Simulation summary

| Compound | Symmetry | Method | Result |
|---|---|---|---|
| SrMg11Al | C2/m | DFT-r2SCAN | Mg–Al nearest-neighbor distance 2.93 Å; Mg–Mg nearest-neighbor distance 2.93 Å; Sr–Mg nearest-neighbor distance 3.66 Å |
| HfPdAu | I4mm | DFT-r2SCAN | Hf–Pd nearest-neighbor distance 2.82 Å; Pd–Au nearest-neighbor distance 2.83 Å |
| Rb2WCl6 | C2/m | r2SCAN+U+rVV10 | W–Cl nearest-neighbor distance 2.39 Å; Rb–Cl nearest-neighbor distance 3.49 Å |
| Nb10Ge6S | P-31m | DFT-r2SCAN | Nb–S nearest-neighbor distance 2.43 Å; Nb–Nb nearest-neighbor distance 2.67 Å; Nb–Ge nearest-neighbor distance 2.70 Å |
| ScZr2Au | P4mm | DFT-r2SCAN | Sc–Au nearest-neighbor distance 2.89 Å; Zr–Au nearest-neighbor distance 3.01 Å; Zr–Zr nearest-neighbor distance 3.16 Å |
| Y3Co6Al2 | Im-3m | DFT-r2SCAN | Co–Al nearest-neighbor distance 2.48 Å; Y–Co nearest-neighbor distance 2.78 Å |
| TiMnPt6 | P4/mmm | DFT-r2SCAN | Pt–Pt nearest-neighbor distance 2.75 Å; Ti–Pt nearest-neighbor distance 2.75 Å; Mn–Pt nearest-neighbor distance 2.77 Å |
| CsC6 | P63/mmc | DFT-r2SCAN | C–C nearest-neighbor distance 1.43 Å; Cs–C nearest-neighbor distance 3.29 Å |